First-principles data

| crystal | space group | method | remark | ΔHf [eV per atom] |
|---|---|---|---|---|
| Sn₅SeTe₄ | C2/m | DFT (r2SCAN) | - | -0.29 |
| ZrTaW₂Si₂ | Fmm2 | OFR2 | - | -0.35 |
| TiW₂CN₂ | P3m1 | RPA@PBEsol | doubtful: it includes the strain energy of another functional's geometry | -0.56 |
| Ti₂AlC | R3m | hybrid DFT (HSE06) | - | -0.82 |
| TeOF2 | Pca21 | HSE06+D3(BJ) | - | -1.66 |
| MgHfN₂ | I4₁/amd | DFT-PBEsol | - | -1.55 |
| CuGa3Sb2Te2 | P-4m2 | SOGGA | - | -0.14 |
| Cs₄AuLiAs₂ | C2/m | DFT (r2SCAN) | - | -0.62 |
| AsSBr | P63mc | r2SCAN+D3(BJ) | - | -0.37 |
| YAu₂Tl | Fm-3m | DFT-PBEsol | - | -0.59 |
| AgCu₅ | P4/mmm | hybrid DFT (HSE06) | - | 0.05 |
| RhCu₂Zn₄ | I4/mmm | DFT (LDA) | doubtful: it includes the strain energy of another functional's geometry | -0.18 |
| Ti₃Ni | P4/mmm | RPA@r2SCAN | - | -0.17 |
| Lu₂GeMoO₈ | I-4 | DFT-PBEsol | - | -2.70 |
| ZnWN₂ | P6₃/mmc | DFT-PBEsol | - | -0.42 |
| Mg2Pt5Cu | I4/mmm | hybrid DFT (HSE06) | doubtful: it includes the strain energy of another functional's geometry | -0.67 |